Computed values

Compound & Symmetry & System & Method & Remark & Result \\
\hline
monoclinic HfO2 & P21/c & S on O's site next to interstitial O & HSE06 & S_O–O_i(+6) has rearranged away from the named sites; S_O–O_i(+6) may not be converged & metastable transition level above valence band (+6/+5) 1.70 eV; metastable transition level below conduction band (+6/+5) 3.99 eV \\
monoclinic ZrO2 & P21/c & Mg on Zr's site & PBE0 & - & metastable transition level above valence band (0/-1) 2.09 eV; metastable transition level above valence band (-1/-2) 1.39 eV \\
α-Al2O3 & R-3c & pair made of an O vacancy and C incorporated on the Al sublattice & r2SCAN & C_Al–v_O can rearrange into a lower defect & metastable transition level above valence band (+2/+1) 1.78 eV; metastable transition level above valence band (+1/0) 3.79 eV \\
InGaZnO4 & P2/m & Mg on Zn's site next to a vacancy of Zn, an ordered alloy & r2SCAN & - & metastable transition level above valence band (-1/-2) 0.45 eV \\